1. V₄Pd intermetallic (Fmmm): mBEEF mean density of states in a window of roughly ±0.2 eV centred on E_F 1.226 states/eV per atom
2. iridium(IV) sulfide (P4₂/mnm): SCAN mean density of states in a window of roughly ±0.2 eV centred on E_F 0.803 states/eV per atom
3. hafnium tantalum selenide (HfTaSe₄) (C2/m): MS-PBEl mean density of states in a window of roughly ±0.2 eV centred on E_F 0.345 states/eV per atom
4. Mn4PtNi5 (C2/m): PBEsol mean density of states in a window of roughly ±0.2 eV centred on E_F 0.733 states/eV per atom, spin polarization P close to the Fermi level 9.11 %, largest atomic spin magnetic moment 3.375 μB
5. Sc2C (P-3m1), -0.75% biaxial strain in the (0001) plane: LDA mean density of states in a window of roughly ±0.2 eV centred on E_F 0.901 states/eV per atom, average Fermi velocity 2.138 10⁵ m/s, mean in-plane stress (negative in compression) -1.987 GPa
6. SmCoGe (P4/nmm): HSE06 mean density of states in a window of roughly ±0.2 eV centred on E_F 0.409 states/eV per atom, spin polarization P close to the Fermi level 1.68 %, largest atomic spin magnetic moment 5.846 μB
7. RhCo₇ intermetallic (P6̄m2), under biaxial strain of +2.4% in the (112̄0) plane: PBEsol mean density of states in a window of roughly ±0.2 eV centred on E_F 0.955 states/eV per atom, spin polarization P close to the Fermi level -52.94 %, largest atomic spin magnetic moment 1.778 μB, strain energy E_s 16.91 meV per atom, mean in-plane stress (negative in compression) 10.14 GPa
8. Nb₃Rh intermetallic (Cmcm): r2SCAN+SOC mean density of states in a window of roughly ±0.2 eV centred on E_F 0.654 states/eV per atom
9. BaPdBN (P4/nmm), in the CaPdBN lattice: HSE06 mean density of states in a window of roughly ±0.2 eV centred on E_F 0.121 states/eV per atom
10. MoTi₂SSe₅ (P3m1): LDA mean density of states in a window of roughly ±0.2 eV centred on E_F 0.345 states/eV per atom
11. Mo3Al4 (I4/mmm): MS0 mean density of states in a window of roughly ±0.2 eV centred on E_F 0.631 states/eV per atom
12. AgAuSn intermetallic (F4̄3m): M06-SX mean density of states in a window of roughly ±0.2 eV centred on E_F 0.304 states/eV per atom, average Fermi velocity 13.83 10⁵ m/s